[r2SCAN meta-GGA] rubidium sodium mercury fluoride RbNaHgF6 (space group P312, #149), neutral Rb self-interstitial (Rb_i), 27-atom cell: largest shift of a host atom = 0.328 Å
[DFT (PBEsol)] RhCu4Al5, (110) film, about 9 Å thick ({310} on the underlying cubic axes): density of states within about 0.2 eV of the Fermi level = 0.339 states/eV per atom
[r2SCAN+SOC] potassium lithium mercury fluoride KLiHgF6 (space group P312, #149), (11-20) surface plane, 5.4 Å film: electron affinity = 7.29 eV
[MS-B86bl] indium gallium aluminum phosphide In4GaAlP6 (space group P3m1, #156), neutral P vacancy (V_P) (site 2 of 6), 48-atom cell, from the pure elements (remark: doubtful: it includes the strain energy of another functional's geometry): formation energy = 2.26 eV
[r2SCAN meta-GGA] magnesium actinium rhenium oxide MgAcReO6 (space group P312, #149), neutral Re self-interstitial (Re_i), 27-atom cell: net spin moment of the cell = 1 μB, largest spin moment on one atom = 1.213 μB
[r2SCAN meta-GGA] GaRbSbH (space group P3m1, #156), Te on the Sb site (Te_Sb), 1 in 9: calculated widest gap near the Fermi level = 0.902 eV, calculated gap between filled and empty levels = 0.000 eV
[r2SCAN meta-GGA] CuBa2O2F2 (space group I4/mmm, #139), neutral Ba vacancy (V_Ba), 35-atom cell, from the pure elements: formation energy = 6.61 eV
[r2SCAN meta-GGA] magnesium cadmium zinc oxide MgCdZn2O4 (space group P2/m, #10), Ag on the Cd site (Ag_Cd), 1 in 4 (remark: doubtful): net spin moment of the cell = 0.500 μB, largest spin moment on one atom = 0.157 μB
[DFT (PBEsol)] (100)-oriented Hg4CdSTe4 surface (space group Imm2, #44), 9.0 Å film: electron affinity = 4.30 eV
[r2SCAN meta-GGA] (111)-oriented Cr surface (space group Pm-3n, #223), 6.8 Å film: distance between the film's outermost nuclei = 5.924 Å
[DFT (PBEsol)] Zn3MgSe3Te (space group P3m1, #156) (remark: without LO-TO splitting): highest zone-center phonon = 302 cm⁻¹
[RS-DDH+SOC] SbTeBr (space group C2/m, #12), neutral Te vacancy (V_Te), 36-atom cell: calculated widest gap near the Fermi level = 1.203 eV, calculated gap between filled and empty levels = 1.203 eV
[r2SCAN meta-GGA] rubidium lithium aluminum hydride Rb2LiAlH6 (space group Fm-3m, #225): lattice constant a = 8.068 Å
[DFT-LDA] scandium indium telluride ScInTe3 (space group Cmc21, #36), two-dimensional (2D) nanosheet, 1 layer: electron effective mass = 0.29 electron masses
[DFT (PBEsol)] TiBi2FeO6 (space group R3), neutral Bi vacancy (site 1 of 2), 30-atom cell, from the pure elements: formation energy = 0.07 eV
[MS1] thallium copper sulfide TlCu3S2 (space group C2/m, #12), (110) surface plane, 10.9 Å film (remark: doubtful: it includes the strain energy of another functional's geometry): surface energy = 0.19 J/m²
[DFT (PBEsol)] intermetallic Ta3V2Mo3 (space group Immm, #71): volume = 15.6 Å³ per atom
[DFT (PBEsol)] intermetallic Fe3Al4 (space group C2/m, #12), neutral C interstitial defect (C_i), 42-atom cell: largest shift of a host atom = 0.154 Å
[vdW-DF-cx] Na3BS3 (space group C2/c), neutral F interstitial, 28-atom cell (remark: doubtful): net spin moment of the cell = 0.020 μB, largest spin moment on one atom = 0.004 μB
[PET-MAD-S 1.6 (machine-learned potential)] intermetallic Ca2PdAu3In2 (space group P3m1, #156), Sr on the Ca site (Sr_Ca) (14-fold site), 1 in 8: substitution energy = 0.18 eV
[HSE12s] (100)-oriented intermetallic Sr3Al2Sn2 surface (space group Immm, #71), 11.1 Å film (remark: doubtful: it includes the strain energy of another functional's geometry): surface energy = 0.90 J/m²
[DFT (PBEsol)] (0001)-oriented intermetallic La2Pd6Al surface (space group R-3m, #166), 5.8 Å film: density of states within about 0.2 eV of the Fermi level = 0.461 states/eV per atom
[DFT (PBEsol)] La2SiO5 (space group P21/c, #14), vanadium on the Si site, 1 in 4: net spin moment of the cell = 1 μB, largest spin moment on one atom = 0.649 μB
[optB88-vdW] Ti5GeSi2 (space group Ama2, #40), neutral Si self-interstitial (Si_i), 32-atom cell, from the pure elements (remark: doubtful: it includes the strain energy of another functional's geometry): formation energy = -0.19 eV